{"formula": "amorphous In-Zn oxide (In:Zn = 1:5)", "case": "Zn atom (bonded to 5 O at 1.95 to 2.23 Å), defect-free, quenched sample 4", "xc": "HSE06 on r²SCAN geometries", "remark": "such values missed their lab check; a learned potential made the glass", "⁶⁷Zn NMR quadrupolar coupling parameter C_Q [MHz]": 6.4}